[B2GP-PLYP-D3(BJ)//ωB97X-D3(BJ)] gas-phase DEA reaction MnO3Cl + e⁻ → MnO3⁻ + Cl (remark: not checked against measurements; the double hybrid and the other functionals disagree): thermochemical threshold energy at 0 K = 1.00 eV
[r²SCAN-D4//ωB97X-D3(BJ)] the gas-phase dissociative electron attachment e⁻ + CoCp(CO)(NH3) → CoCp(CO)⁻ + NH3 (remark: not checked against measurements; a ground state's spin is unsure): thermochemical threshold energy at 0 K = -0.53 eV